| Compound | Space group | Case | Method | Remark | Result |
|---|---|---|---|---|---|
| zinc-blende indium monophosphide | - | P_i, charge -1, atom: P with 1 P at 2.18 Å and 2 In at 2.46 to 2.50 Å, part of the defect | r2SCAN ΔSCF | such values missed their lab check, which had only other elements; one k-point can split like atoms by about 0.3 eV | core-level P 2p binding-energy shift (relative to the perfect crystal) -1.06 eV; initial-state part of the P 2p shift (relative to the perfect crystal) -1.11 eV; final-state (screening) part of the P 2p shift (relative to the perfect crystal) 0.05 eV |
| In-terminated InP(001) capped with HfO2 | - | P atom (bonded to 3 In at 2.51 to 2.54 Å; 2.0 Å into the InP from the interface) in a stack | r2SCAN ΔSCF on HSE06 geometries | atoms' shifts narrowly missed their lab check; one small model of the interface | core-level P 2p binding-energy shift (relative to the mean line inside the InP) -0.42 eV |
| 4H-carborundum | P6_3mc | H_i-P_Si associate, 4H polytype, charge 0, on the Si site with 4 C at 1.89 to 1.90 Å, atom: P with 1 H at 1.58 Å and 4 C at 1.84 to 1.98 Å, part of the defect | PBEsol ΔSCF on r2SCAN geometries | such values missed their lab check, which had only other elements | core-level P 2p binding-energy shift (relative to P on Si's site at charge +1) -0.81 eV |
| zinc-blende GaP | F-43m | O on P's site, charge -1, atom: P with 4 Ga at 2.35 to 2.76 Å, 3.3 Å from the defect | r2SCAN ΔSCF | such values missed their lab check, which had only other elements | core-level P 2p binding-energy shift (relative to the perfect crystal) -0.63 eV; initial-state part of the P 2p shift (relative to the perfect crystal) -0.55 eV; final-state (screening) part of the P 2p shift (relative to the perfect crystal) -0.08 eV |
| wurtzite GaN | P63mc | P on N's site next to interstitial N, charge -1, atom: P with 1 N at 1.69 Å and 3 Ga at 2.14 to 2.40 Å, part of the defect | r2SCAN ΔSCF | such values missed their lab check, which had only other elements | core-level P 2p binding-energy shift (relative to P on Ga's site at charge +2) -6.61 eV; initial-state part of the P 2p shift (relative to P on Ga's site at charge +2) -6.14 eV; final-state (screening) part of the P 2p shift (relative to P on Ga's site at charge +2) -0.47 eV |
| zinc-blende SiGe | F-43m | P on Ge's site next to interstitial F, an ordered alloy, charge 0, atom: P with 4 Si at 2.33 to 2.68 Å, part of the defect | HSE06 ΔSCF on r2SCAN geometries | such values missed their lab check, which had only other elements; one k-point can split like atoms by about 0.3 eV | core-level P 2p binding-energy shift (relative to P on Ge's site at charge +1) -0.85 eV |
| sinoite (disilicon dinitride oxide) | - | H_i-P_Si associate, charge -2, atom: P with 2 N at 1.78 to 1.82 Å and 1 Si at 2.28 Å, part of the defect | r2SCAN ΔSCF | such values missed their lab check, which had only other elements | core-level P 2p binding-energy shift (relative to P on Si's site at charge +1) -7.31 eV; initial-state part of the P 2p shift (relative to P on Si's site at charge +1) -6.92 eV; final-state (screening) part of the P 2p shift (relative to P on Si's site at charge +1) -0.39 eV |
| α-quartz SiO2 | P3221 | F on O's site next to P on Si's site, charge 0, atom: P with 3 O at 1.60 to 1.64 Å, part of the defect | PBEsol ΔSCF on r2SCAN geometries | such values missed their lab check, which had only other elements | core-level P 2p binding-energy shift (relative to P on Si's site at charge +1) -3.94 eV |